Calculated properties

| crystal | symmetry | case | theory | remark | result |
|---|---|---|---|---|---|
| low-cristobalite SiO₂ (101) facet carrying trimethylsilyloxy groups at 2.4/nm² and OH at 2.4/nm² | - | N atom (in a molecule with no bond to the surface; bonded to 2 H and C; accepting an H bond from O) of intact adsorbed BuNH2, coverage 0.61 per nm² | HSE06 ΔSCF on r²SCAN+rVV10 geometries | its lab check passed, but had no case like this; one of several forms of this termination | N 1s binding energy (referenced to the vacuum level of the adsorbate-free surface, calibrated to one measured line) 404.13 eV |
| corundum (Al₂O₃) | - | vacancy–Ca complex (V(Al)–Ca(Al)), charge -3, spin 1/2, about C1 symmetry, nucleus: Al with 6 O at 1.82 to 1.97 Å, 3.86 Å from the atom with the most spin | DD-PBE0 on HSE06 geometries | the isotropic part lacks core polarization | isotropic hyperfine parameter a for ²⁷Al 15.5 MHz; b(²⁷Al) = (A_∥ − A_iso)/2 3.61 MHz |
| cobalt on Ru sites in the RuAl(110) / N-terminated TiN(111) coincidence interface | - | one solute atom per 1.64 nm², matched at 13:21 surface cells, rotated by 11.3°, TiN strained by 1.7% and -1.2% | r²SCAN | not checked against measurements; an idealized interface, with no sites tried inside the TiN; may not be fully relaxed; the host has moments that may be an artifact | FS segregation energy on the TiN side of the fracture with respect to substitutional solute in bulk RuAl (negative favors segregation) -0.37 eV |
| interstitial B at the Σ5 (310)[001] symmetric tilt grain boundary in fcc Cu | - | one B atom per 0.20 nm² of boundary, pulled along its normal at 0 K with the lateral lattice held, 40-site bicrystal 3.6 Å across at its narrowest with boundaries 12 Å apart | r²SCAN | not checked against measurements; too small to tell from the scatter between runs | relative difference in ideal tensile strength (segregated minus clean boundary) 8.2 % |
| clean monoclinic ZrO₂(-111) slab | - | Ta atom (in C12H29N3Ta; bonded to 3 N, and to O of the surface) of reacted Ta(NtBu)(NEt2)3 (split into C12H29N3Ta (on O and Zr) and C4H10N (on Zr)), coverage 0.56 per nm² | HSE06 ΔSCF on r²SCAN+rVV10 geometries | its lab check passed, but had no case like this; its calibration, in a metal, may not carry over; other products may be lower; less sure for a transition metal in a compound | Ta 4f7/2 binding energy (referenced to the vacuum level of the adsorbate-free surface, calibrated to one measured line) 29.95 eV |
| amorphous InGaZnO_x (In/Ga/Zn molar ratio 10/1/1) | - | H atom (of a hydroxyl; nearest O at 0.996 and 1.77 Å; its O has Ga at 1.86 Å (which has 5 O), In at 2.24 Å (6 O)) at interstitial H (charge +1; as a hydroxyl; nearest metals Ga at 2.4 Å, In at 2.6 Å, In at 2.8 Å, In at 2.9 Å and Zn at 3.2 Å) | r²SCAN | such values missed their lab check, which had only other elements; a learned potential made the glass; includes a lasting rearrangement of the glass | nuclear quadrupole coupling constant C_Q of ²H 0.202 MHz; EFG asymmetry parameter η 0.07 |
| gas-phase pre-insertion complex of WOCl₄ and SiHCl leading to WO(SiHCl₂)Cl₃ | - | singlet | ωB97X-D3(BJ) | - | entropy relative to the separated reactants at 298 K and 1 bar -163.4 J/(mol K); bond length d_W–H of the additional bond between the two reacting species 2.05 angstrom; MBO(W–H) for the additional bond between reactants 1 and 2 0.29; net charge of the first reactant fragment from Hirshfeld population analysis 0.11 e |
| a-In-Ga-O (cation ratio In:Ga = 1:1) | - | mean spectrum of 8 random O atoms, defect-free, quenched sample 5, 1 eV broadening, energy scale calibrated to ZnO's measured peak | r²SCAN with a full core hole | such values missed their lab check; a learned potential made the glass | E_onset (O K-edge, σ = 0.25 Mb) 531.85 eV; O K-edge XAS centroid (528–548 eV) 538.52 eV; location of the 1st of 2 maxima in the O K-edge absorption cross-section 533.7 eV; O K-edge photoabsorption peak location (no. 2 of 2) 538.0 eV |
| monoclinic Ga₂O₃ | - | Ir substituting for Ga, charge +1, spin 1/2, on the Ga site with 6 O at a mean 2.00 Å, about Cs symmetry, nucleus: O with 2 Ga at 1.88 Å and 1 Ir at 1.95 Å, 1.95 Å from the atom with the most spin | PBEsol on HSE06 geometries | - | isotropic hyperfine interaction with the oxygen-17 nucleus -9.74 MHz; uniaxial hyperfine constant b of the oxygen-17 nucleus (A∥ = a + 2b) -24.3 MHz; ¹⁷O C_Q 4.79 MHz; local spin population from Voronoi analysis 0.153 electrons |
| bare (10-10) β-Si₃N₄ | - | surface Si atom (bonded to 3 N, and to C of the adsorbate; 0.5 Å above the adsorbate-free surface's top heavy atom; one of 2 alike) beside reacted GaMe3 (split into CH3Ga (on N) and 2 × CH3 (on Si)), coverage 0.76 per nm² | r²SCAN+rVV10 | other products may be lower | length of the shortest silicon–nitrogen bond 1.72 angstrom; maximum bond distance r_max(Si–N) 1.77 angstrom; surface–adsorbate Si–C bond length 1.84 angstrom |
| gas-phase proton-transfer reaction PtCl₂(CO)₂ + H₂O₂ → Pt(OOH)Cl(CO)₂ + HCl | - | - | ωB97M-V//ωB97X-D3(BJ) | this method missed its lab check on transition metals' reaction enthalpies | Δ_rH(298 K) 60.7 kJ mol⁻¹; reaction Gibbs free energy (T = 100 °C, p = 1 bar) 64.2 kJ mol⁻¹; reaction Gibbs free energy (T = 200 °C, p = 1 bar) 65.1 kJ mol⁻¹; reaction Gibbs free energy (T = 300 °C, p = 1 bar) 65.8 kJ mol⁻¹; reaction Gibbs free energy (T = 400 °C, p = 1 bar) 66.4 kJ mol⁻¹ |
| amorphous Al₂O₃ on an amorphous InGaZn₄O₇ substrate | - | Al atom (bonded to 4 O at 1.70 to 1.80 Å; 2.7 Å from the defect's centre; 1.4 Å into the amorphous InGaZn4O7 from the interface) at an O vacancy with added N (charge +2; spin moment 1 μB; 0.6 Å into the amorphous InGaZn4O7 from the interface) in a stack | PBEsol ΔSCF on HSE06 geometries | atoms' shifts narrowly missed their lab check; one small model of the interface; includes a wider rearrangement of the stack; the frozen core made Al's shifts 12% off in test molecules; includes this model's interface dipole | Al 2p initial-state shift with respect to the average binding energy in the interior of the amorphous Al₂O₃ without the defect 0.58 eV; screening contribution to the Al 2p binding-energy shift with respect to the average inside the a-Al₂O₃ without the defect -0.34 eV |
| gas-phase abstraction pathway from Al(C₂H₅)₃ + NH₂ to Al(C₂H₄)(C₂H₅)₂ + NH₃ | - | - | PW6B95-D3(BJ)//ωB97X-D3(BJ) | the same calculation in ωB97M-V missed its lab check on activation energies; the saddle lies below the separated products | 298 K activation enthalpy for the doublet channel measured from the separated-reactant asymptote -107.3 kJ mol⁻¹ |
| a-In-Zn-O (cation ratio In:Zn = 1:3) | - | O atom (bonded to 3 In and 1 Zn; 3.35 Å from the defect) at an O vacancy holding one H (charge -1; as H on metal; the missing O was bonded to 2 In and 2 Zn; nearest metals Zn at 1.9 Å, In at 1.9 Å, Zn at 2.1 Å, In at 2.4 Å and Zn at 2.7 Å) | r²SCAN | such values missed their lab check; a learned potential made the glass; it may ionize in a larger cell; metals trap two of the electrons, and in HSE06 such forms are almost never as stable as charge +1; the sign means little, as η is near 1 | ¹⁷O quadrupolar coupling constant C_Q -3.62 MHz; EFG asymmetry parameter η 0.98 |
| Ga vacancy with 2 extra H atoms near the Al₂O₃/GaN(0001) interface | - | 3.4 Å into the GaN from interface 1, the Ga face, (0001), of GaN against Al2O3 | r²SCAN | one site in one model; not checked against measurements | E_B (positive = exothermic binding) from 2 atomic H, same charge 0 on both sides of the reaction 9.52 eV; E_B (positive = exothermic binding) from 2 atomic H, same charge -1 on both sides of the reaction 9.99 eV; binding energy relative to 2 free H atoms (positive if bound), Fermi level at the CBM of GaN 7.78 eV |
| wurtzite ZnO | P63mc | Ag on Zn's site next to a vacancy of Zn, charge 0, spin 1/2, about Cs symmetry, nucleus: O with 4 Zn at 1.97 to 1.98 Å, 2.98 Å from the atom with the most spin, mean of 2 alike | HSE06 | - | N_p↑ − N_p↓ in the atom's PAW sphere 0.027 electrons |
| Si dangling bond (backed by two O and one Si) with added Cl near the interface of SiO2 on Si(111) | - | 1.4 Å into the amorphous SiO2 from interface 1 | HSE06 | one site in one model | spin-only total magnetic moment of the supercell, charge state 0 0.00 μB; Cl–Si bond length, the shortest bond of the Cl atom, in charge state 0 2.078 angstrom; q_IAO(Cl), charge state 0 -0.29 e |
| the aqueous cleavage of the Si-O bond of Si(OSiH3)F2-OSiH3 (a cluster model of SiO2) by F⁻ | - | 1 further explicit water, etchant at 1 mol/L, associative path | LC-ωPBE-D3(BJ)/SMD//B3LYP-D4 | this method missed its lab check; with so few waters the separated reactants lie too high, so the etchant seems too reactive | relative Gibbs energy of the pre-reactive complex (25 °C, separated reactants as zero) 32.7 kJ mol⁻¹; G_rel of the 1st TS (forming Si–F bond, 25 °C, zero at separated reactants) 38.3 kJ mol⁻¹; ΔG(INT1, adduct) at 25 °C relative to separated reactants -43.9 kJ mol⁻¹; free energy of intermediate 2 (an adduct) with respect to the isolated reactants at 25 °C -13.0 kJ mol⁻¹; ΔG(isolated reactants → TS3) at 25 °C with Si-O bond breaking and H transfer in TS3 40.0 kJ mol⁻¹; relative Gibbs energy of the post-reaction complex (25 °C, separated reactants as zero) -34.1 kJ mol⁻¹ |
| LiNbO3 | R3c | LiNbO3-type structure, in biaxial tension in (11-20), equal strains in the plane, free along its normal | r²SCAN | past the first instability in r2SCAN | volume strain ε_V at 8% in-plane biaxial strain 12.4 %; volume strain ε_V at 10% in-plane biaxial strain 15.8 %; volume strain ε_V at 12% in-plane biaxial strain 18.6 %; volume strain ε_V at 13.3% in-plane biaxial strain 20.4 %; volume strain ε_V at 14% in-plane biaxial strain 21.4 %; volume strain ε_V at 15% in-plane biaxial strain 22.7 % |
| single Sb adatom at a square-microfacet (A-type) step on the Ni(111) surface | - | - | r²SCAN+rVV10 | this method missed its lab check on barriers | E_d on the upper terrace (hop mechanism) 0.140 eV; diffusion barrier for hopping along the lower step edge 0.377 eV; energy barrier for an adatom at the upper step edge to hop down to the lower terrace 0.570 eV; Ehrlich–Schwöbel barrier via hopping (saddle-point energy at the step minus that on the terrace) 0.562 eV; energy barrier for an adatom at the upper step edge to descend by exchange with a step-edge atom 0.371 eV; saddle-point energy for step descent by exchange relative to the terrace-diffusion saddle point 0.362 eV |
| gaseous Ir(PMe3) | - | name: (trimethylphosphine)iridium | binary-encounter-Bethe (BEB) theory on G0W0 levels//ωB97X-D3(BJ) | not checked against measurements | σ_ion (total, electron impact, 8 eV) 0.739 Å²; σ_ion (total, electron impact, 10 eV) 2.70 Å²; σ_ion (total, electron impact, 12 eV) 4.51 Å²; σ_ion (total, electron impact, 15 eV) 7.51 Å²; σ_ion (total, electron impact, 20 eV) 12.7 Å²; σ_ion (total, electron impact, 30 eV) 19.2 Å² |
| gas-phase oxidative addition RhCp + H2S → RhHCp(SH) | - | - | PW6B95-D3(BJ)//ωB97X-D3(BJ) | the same calculation in ωB97M-V missed its lab check on activation energies; spin-contaminated | ΔH‡(298 K) relative to separated reactants on the singlet surface -61.7 kJ mol⁻¹ |
| zinc-blende CdS | - | Pd substituting for Cd | HSE06 | less sure for a partly filled d or f shell; a charge may not be stable | E(+2/+1) - E_VBM 0.27 eV; E_CBM - E(+2/+1) 1.83 eV; E(+1/0) - E_VBM 0.50 eV; E_CBM - E(+1/0) 1.61 eV |
| amorphous InGaZnO_x (In/Ga/Zn molar ratio 4/1/1) | - | In atom (bonded to 5 O; 3.62 Å from the defect) at interstitial H (charge +1; as a hydroxyl; nearest metals Zn at 2.3 Å, Ga at 2.5 Å, In at 2.6 Å, In at 3.4 Å and In at 3.4 Å) | r²SCAN | such values missed their lab check, which had only other elements; a learned potential made the glass; includes a lasting rearrangement of the glass | ¹¹⁵In quadrupolar coupling constant C_Q -264 MHz; EFG asymmetry parameter η 0.51 |